Simulation summary

Within PBEsol, Li2H2OS in Pm is found to have a mean distance between the Li site and its first-shell neighbors of 2.508 angstrom.

Li4Sb3Br3 in Cm was studied in PBEsol, where its mean distance between the Li site and its first-shell neighbors equals 3.279 angstrom.